First-principles data

r2SCAN run on MgLa3Al [Cmcm, #63], (001) surface, 8.2 Å thin film finished: surface energy = 0.78 J/m²
PBEsol+SOC run on UV2O6 [P-31m], (11-20) surface, 4.9 Å film finished: surface energy = 0.89 J/m²
PET-OMat-S (machine-learned potential) run on InGa3Al2As6 [C2], (100) surface, 18.2 Å film finished: surface energy = 0.61 J/m²
PBEsol run on MgCdSTe [R3m, #160], (11-20) surface, 10.8 Å thin film finished: surface energy = 0.30 J/m²
PET-OMAD-S (machine-learned potential) run on Ca2Sn2AsP [P4mm], (110) surface, 5.9 Å film finished: surface energy = 0.41 J/m²
rigid-ion Morse (force field) run on Sr2Zr3O8 [C2/m, #12], (110) surface, 5.6 Å thin film finished: surface energy = 1.36 J/m²
r²SCAN+SOC run on AgAuSn [F-43m], (110) surface, 11.3 Å film (remark: doubtful: it includes the strain energy of another functional's geometry) finished: surface energy = 0.76 J/m²
PBEsol run on Nb2Co3Al [P63/mmc, #194], (10-10) surface, 12.6 Å thin film finished: surface energy = 3.04 J/m²
r²SCAN+SOC run on HfAlC2 [P4/mmm], (110) surface, 9.0 Å film finished: surface energy = 1.34 J/m²
PBEsol run on Ti2Te [I4/mmm, #139], (110) surface, 12.3 Å thin film finished: surface energy = 1.25 J/m²
r2SCAN run on WTiSiGe3 [C2], (100) surface, 4.2 Å film finished: surface energy = 1.11 J/m²
r²SCAN+SOC run on IrRh3 [Pm-3m, #221], (111) surface, 6.6 Å thin film finished: surface energy = 2.31 J/m²
HSE06 run on ordered W0.5Mo0.5Ge2 [P4/mmm, #123], (110) surface, 9.3 Å thin film (remark: doubtful: it includes the strain energy of another functional's geometry) finished: surface energy = 2.05 J/m²
OFR2 run on TiMoSi4 [C2/m], (001) surface, 21.2 Å film (remark: doubtful: it includes the strain energy of another functional's geometry) finished: surface energy = 1.32 J/m²
PET-OMat-S (machine-learned potential) run on ScWO4 [Cmmm, #65], (010) surface, 3.5 Å thin film finished: surface energy = 1.01 J/m²
PET-OMat-S (machine-learned potential) run on In2B2PAs3 [Cm, #8], (010) surface, 9.3 Å thin film finished: surface energy = 0.22 J/m²
r2SCAN run on BaInTaO5 [C2/c, #15], (010) surface, 9.7 Å thin film finished: surface energy = 2.01 J/m²
HSE06 run on Hf2Ni [I4/mcm, #140], (100) surface, 9.5 Å thin film (remark: doubtful: it includes the strain energy of another functional's geometry) finished: surface energy = 2.21 J/m²
MACE-MPA-0 (machine-learned potential) run on HfZrAg [P4/nmm, #129], (100) surface, 7.7 Å thin film finished: surface energy = 1.54 J/m²
PBEsol run on Rh5Ni [P4/mmm, #123], (110) surface, 7.5 Å thin film finished: surface energy = 2.83 J/m²
SG4 run on ScRhAu2 [I-4m2, #119], (100) surface, 8.1 Å thin film (remark: doubtful: it includes the strain energy of another functional's geometry) finished: surface energy = 1.79 J/m²
PET-MAD-S 1.6 (machine-learned potential) run on InPS2Se2 [C2, #5], (100) surface, 14.7 Å thin film finished: surface energy = 0.32 J/m²
HSE06 run on SrMg5In6 [Cmmm], (010) surface, 21.2 Å film (remark: doubtful: it includes the strain energy of another functional's geometry) finished: surface energy = 0.71 J/m²
PET-OMat-S (machine-learned potential) run on RuCo2CuAl4 [I4/mmm, #139], (100) surface, 5.9 Å thin film finished: surface energy = 1.92 J/m²
r²SCAN+SOC run on BaPd2Al5 [Immm, #71], (010) surface, 7.3 Å thin film (remark: doubtful: it includes the strain energy of another functional's geometry) finished: surface energy = 1.17 J/m²
PET-MAD-S 1.6 (machine-learned potential) run on Rb2AuCl [R-3m], (10-10) surface, 8.1 Å film finished: surface energy = 0.27 J/m²
r2SCAN run on SrAu6Ge [R-3m, #166], (11-20) surface, 10.3 Å thin film finished: surface energy = 0.83 J/m²
vdW-DF2 run on ScFe6Ge4 [R-3m, #166], (0001) surface, 6.5 Å thin film (remark: not the ground state; doubtful: it includes the strain energy of another functional's geometry) finished: surface energy = 1.01 J/m²
r2SCAN run on Hf2Co2Au [P4/mbm, #127], (101) surface, 10.2 Å thin film finished: surface energy = 2.08 J/m²
HSE06 run on BaAs2Te2Se6 [P-1], (110) surface, 8.6 Å film finished: surface energy = 0.09 J/m²
HSE06 run on Mg3ZrAu2 [Pmc21, #26], (110) surface, 12.1 Å thin film (remark: doubtful: it includes the strain energy of another functional's geometry) finished: surface energy = 1.25 J/m²
PBEsol run on Rh3Ga2Al2 [R-3m, #166], (0001) surface, 13.5 Å thin film finished: surface energy = 1.31 J/m²